Computed values

| crystal | space group | system | measured | method | calculated min. direct gap [eV] |
|---|---|---|---|---|---|
| B2AsSb | P-4m2 | -2.25% uniaxial strain along [001] | - | PBEsol+D3 | 0.760 |
| Sr2Ga2O5 | C2/m | on the lattice of Sr2In2O5 | - | HSE06 | 2.782 |
| α-PbO2-type MgF2 | - | - | MgF2 (P42/mnm): band gap = 12.0 eV | evGW0@r2SCAN | 12.57 |
| Sc3In3AlN7 | R3m | - | - | r2SCAN | 2.088 |